We ran harmonic transition-state theory on r2SCAN+rVV10//rev-vdW-DF2 on the reaction CHN(CH)CH2CHN* → CHN(CH)CHCHN* + H* on Co/Si-terminated CoSi2(110) (remark: the same calculation in rev-vdW-DF2 missed its lab check on barriers) and found that its log10(k$_{f}$/s⁻¹) at 200 °C is 4.4, its log10(k$_{f}$/s⁻¹) at 300 °C is 5.9, its log10(k$_{f}$/s⁻¹) at 400 °C is 7.1 and its log10 of the reverse rate coefficient in s⁻¹ per surface site at 300 °C, for unit coverages of the reacting species is 3.3. We ran harmonic transition-state theory on rev-vdW-DF2 on the reaction N$_{2}$H$_{4}$* → NH$_{2}$NH* + H* on Ru(10$\bar{1}$5) precovered with 2.2 TMM per nm² (1.35 nm² cell, tmm: trimethylenemethane) (remark: this method missed its lab check on clean surfaces' barriers; the layer rearranges into a lower form than its reference; the layer has a lower arrangement that the search missed; counts from the reactant's rearranged layer; the search may have missed a lower arrangement of the layer) and found that its log10(k$_{f}$/s⁻¹) at 200 °C is 9.0, its log10(k$_{f}$/s⁻¹) at 300 °C is 9.8, its log10(k$_{f}$/s⁻¹) at 400 °C is 10.3 and its log10 of the reverse rate coefficient in s⁻¹ per surface site at 300 °C, for unit coverages of the reacting species is 4.6. When the surface reaction CH$_{3}$CH(CH$_{3}$)OH_ads → CH$_{3}$CH(CH$_{2}$)OH_ads + H_ads on Mo(110) with 1.7 × 10¹⁴ cm⁻² of preadsorbed C$_{6}$H$_{6}$ (periodic surface cell of 1.75 square nanometres) is calculated with harmonic transition-state theory on r2SCAN+rVV10//rev-vdW-DF2 (remark: the same calculation in rev-vdW-DF2 missed its lab check on clean surfaces' barriers; may be too fast, as any rise to the separated fragments isn't counted), the log10(k$_{f}$/s⁻¹) at 200 °C is 3.2, the log10(k$_{f}$/s⁻¹) at 300 °C is 4.8 and the log10(k$_{f}$/s⁻¹) at 400 °C is 6.0. We ran harmonic transition-state theory on RPBE//rev-vdW-DF2 on the reaction dmap* → CH3CHCH2N(CH3)CH3* + O* on Al/Cu-terminated θ-CuAl2(101) (dmap: 1-dimethylamino-2-propoxide) (remark: the barrier may be too low, as DFT didn't follow the whole path) and found that its log10(k$_{f}$/s⁻¹) at 200 °C is 1.9, its log10(k$_{f}$/s⁻¹) at 300 °C is 3.9, its log10(k$_{f}$/s⁻¹) at 400 °C is 5.3 and its log10 of the reverse rate coefficient in s⁻¹ per surface site at 300 °C, for unit coverages of the reacting species is -0.2. We ran harmonic transition-state theory on optB88-vdW//rev-vdW-DF2 on CH$_{3}$C(O)CHC(CH$_{2}$)O* → CH$_{3}$CCHC(CH$_{2}$)O* + O* on the Ni/Si-terminated NiSi(010) surface (lattice parameters b < a < c) (remark: the same calculation in rev-vdW-DF2 missed its lab check on barriers) and found that its log10(k$_{f}$/s⁻¹) at 200 °C is 0.2, its log10(k$_{f}$/s⁻¹) at 300 °C is 2.5, its log10(k$_{f}$/s⁻¹) at 400 °C is 4.0 and its log10 of the reverse rate coefficient in s⁻¹ per surface site at 300 °C, for unit coverages of the reacting species is -4.8. We ran harmonic transition-state theory on r2SCAN+rVV10//rev-vdW-DF2 on the reaction Zr(CH3)2(Cp)* → Zr(CH3)2* + (Cp)* on Al-terminated D023-ZrAl3(110) (remark: the same calculation in rev-vdW-DF2 missed its lab check on barriers; a much lower path may exist; DFT didn't follow the whole path) and found that its log10(k$_{f}$/s⁻¹) at 200 °C is -7.7, its log10(k$_{f}$/s⁻¹) at 300 °C is -3.9, its log10(k$_{f}$/s⁻¹) at 400 °C is -1.2 and its log10 of the reverse rate coefficient in s⁻¹ per surface site at 300 °C, for unit coverages of the reacting species is 1.2. We ran harmonic transition-state theory on rev-vdW-DF2 on Cl loss from adsorbed RhCl3 to give RhCl2* and Cl* on the Al/Rh termination of RhAl(110) after preadsorption of 7.9 CH3/nm² (cell cross-section 1.01 nm^2) (remark: this method missed its lab check on clean surfaces' barriers; an adsorbed state may be short-lived; may be too fast, as any rise to the separated fragments isn't counted) and found that its log10(k$_{f}$/s⁻¹) at 200 °C is 7.7, its log10(k$_{f}$/s⁻¹) at 300 °C is 8.6 and its log10(k$_{f}$/s⁻¹) at 400 °C is 9.2. When the reaction Hf(CH3O)(MeCp)* → Hf(CH3O)* + (MeCp)* on Hf/N-terminated HfN(100) is calculated with harmonic transition-state theory on optB88-vdW//rev-vdW-DF2 (remark: the same calculation in rev-vdW-DF2 missed its lab check on barriers), the log10(k$_{f}$/s⁻¹) at 200 °C is -7.5, the log10(k$_{f}$/s⁻¹) at 300 °C is -4.0, the log10(k$_{f}$/s⁻¹) at 400 °C is -1.5 and the log10 of the reverse rate coefficient in s⁻¹ per surface site at 300 °C, for unit coverages of the reacting species is 6.9. When Al–F bond cleavage in adsorbed Al(N(CH$_{3}$)$_{2}$)F to give adsorbed Al(N(CH$_{3}$)$_{2}$) and F on Al/Ru-terminated RuAl(110) is calculated with harmonic transition-state theory on rev-vdW-DF2 (remark: this method missed its lab check on barriers), the log10(k$_{f}$/s⁻¹) at 200 °C is 4.0, the log10(k$_{f}$/s⁻¹) at 300 °C is 5.7, the log10(k$_{f}$/s⁻¹) at 400 °C is 6.9 and the log10 of the reverse rate coefficient in s⁻¹ per surface site at 300 °C, for unit coverages of the reacting species is 12.6. We ran harmonic transition-state theory on rev-vdW-DF2 on the transfer of one chlorine atom from CoCl$_{2}$* to the surface, leaving CoCl*, on Al/Co-terminated CoAl(110) at an initial coverage of 14.3 Al* per nm² (periodic surface cell of 0.91 square nanometres) (remark: this method missed its lab check on clean surfaces' barriers; an adsorbed state may be short-lived; it may split as it lands) and found that its log10(k$_{f}$/s⁻¹) at 200 °C is 9.8, its log10(k$_{f}$/s⁻¹) at 300 °C is 10.3 and its log10(k$_{f}$/s⁻¹) at 400 °C is 10.6. We ran harmonic transition-state theory on rev-vdW-DF2 on CH$_{3}$NH$_{2}$_ads → CH$_{3}$NH_ads + H_ads on aluminum-terminated Ni$_{2}$Al$_{3}$(10$\bar{1}$1) (remark: this method missed its lab check on barriers) and found that its log10(k$_{f}$/s⁻¹) at 200 °C is 6.4, its log10(k$_{f}$/s⁻¹) at 300 °C is 7.5, its log10(k$_{f}$/s⁻¹) at 400 °C is 8.4, its log10 of the reverse rate coefficient in s⁻¹ per surface site at 300 °C, for unit coverages of the reacting species is -0.8 and its log10 of the reactive uptake coefficient per gas-surface collision at T = 300 °C is 0.0. When the surface reaction SiI$_{2}$N(CH$_{3}$)$_{2}$_ads → SiIN(CH$_{3}$)$_{2}$_ads + I_ads on Ti$_{5}$Si$_{3}$(0001), Si/Ti termination is calculated with harmonic transition-state theory on RPBE//rev-vdW-DF2 (remark: the program warned about an electronic state), the log10(k$_{f}$/s⁻¹) at 200 °C is 5.4, the log10(k$_{f}$/s⁻¹) at 300 °C is 6.7, the log10(k$_{f}$/s⁻¹) at 400 °C is 7.6 and the log10 of the reverse rate coefficient in s⁻¹ per surface site at 300 °C, for unit coverages of the reacting species is -4.1.